{"compound": "monolayer arsenene/IrO2 (110) interface", "method": "r²SCAN+rVV10", "remark": "the sheet didn't stay whole", "unrelaxed work of separation [J/m²]": 1.572, "spacing [Å]": 1.47, "work function of the contact [eV]": 5.972, "change of vacuum level on adding the sheet [eV]": -1.616}
{"compound": "RhO2/ZnO (000-1) interface", "method": "r²SCAN with HSE06 band edges", "remark": "this method failed its lab check", "electron barrier [eV]": -0.01, "hole barrier [eV]": 2.51}
{"compound": "P6/mmm HfB2(10-11) on F-43m AlSb(110)", "method": "r²SCAN+rVV10", "shortest distance across [Å]": 2.09, "interface dipole [eV]": 0.06}
{"compound": "amorphous SiO2/largely crystalline HfO2 with a mixed oxide layer of 75% Ga and 25% Sm", "method": "r²SCAN with HSE06's opening", "remark": "a learned potential made the glass; 4f levels left out", "computed slab gap [eV]": 4.843}